1. strontium bismuth magnesium oxide Sr2BiMgO6 in P2_1/c: r2SCAN density of states at the Fermi energy 0.59 per eV per atom